Compound & Space group & System & Functional & Remark & Formation energy [eV] \\
\hline
intermetallic Ru2Co3NiAl6 & Pmmm, No. 47 & neutral aluminum antisite on the cobalt site (AlCo) (site 1 of 2), 24-atom cell, chemical potentials of the pure elements & r²SCAN & - & 0.82 \\
Ge5C & P-3m1, No. 164 & neutral carbon vacancy (VC), 36-atom supercell, Ge-rich conditions & SevenNet-l3i5 (machine-learned potential) & doubtful: it relaxed to a cell whose proportions differ from the given one's by over 8% & 0.06 \\
Ta3MoC2 (tantalum molybdenum carbide) & P3m1, No. 156 & neutral carbon vacancy (VC) (next to 3 Mo and 3 Ta), 24-atom cell, chemical potentials of the pure elements & r²SCAN & - & 2.71 \\
intermetallic Hf3Ru2Ir & P4/mmm, No. 123 & neutral hafnium vacancy (VHf) (next to 8 Ru), 24-atom cell, chemical potentials of the pure elements & BLYP & doubtful: it includes the strain energy of another functional's geometry & 1.99 \\
intermetallic TiNb12Al3 & Pmmm, No. 47 & neutral niobium vacancy (VNb) (site 2 of 5), 32-atom cell, chemical potentials of the pure elements & PET-OMat-S (machine-learned potential) & - & 2.36 \\
TaPt2S2Se4 & Cm, No. 8 & neutral sulfur vacancy (VS) (next to 2 Pt and 1 Ta), 27-atom cell, chemical potentials of the pure elements & r²SCAN & doubtful: it includes the strain energy of another functional's geometry & 1.79 \\
intermetallic AuCu5Sn4 & P1, No. 1 & neutral copper interstitial (Cu_i), 30-atom cell, chemical potentials of the pure elements & r²SCAN & - & 0.12 \\
Si4C3Ge & Pmn21 & neutral Si vacancy (next to 3 C), 32-atom cell, from the pure elements & GGA-PBEsol & - & 0.91 \\